{"formula": "PbAgTeF", "sg": "P4/nmm, #129", "case": "pressurized to 6 GPa", "xc": "r2SCAN", "ΔV/V [%]": -8.504}
{"formula": "NaNCO", "sg": "R3m, #160", "case": "pressurized to 7.5 GPa", "xc": "r2SCAN", "ΔV/V [%]": -15.81}
{"formula": "skippenite (Bi2Se2Te)", "case": "pressurized to 3 GPa", "xc": "r²SCAN+D3(BJ)", "ΔV/V [%]": -6.745}
{"formula": "HgCdS2", "sg": "R3m, #160", "case": "pressurized to 3 GPa", "xc": "HSE06", "ΔV/V [%]": -4.446}
{"formula": "CoRh2Mo3", "sg": "P-6m2, #187", "case": "pressurized to 2 GPa", "xc": "r2SCAN", "ΔV/V [%]": -0.779}
{"formula": "TlLi2I3", "sg": "P-4m2, #115", "case": "pressurized to 4 GPa", "xc": "r2SCAN", "ΔV/V [%]": -14.80}
{"formula": "CaCs2H2F2", "sg": "I4/mmm, #139", "case": "pressurized to 4 GPa", "xc": "r2SCAN", "ΔV/V [%]": -11.43}
{"formula": "Ti2YN3", "sg": "I4/mmm, #139", "case": "pressurized to 4.5 GPa", "xc": "r2SCAN", "ΔV/V [%]": -1.954}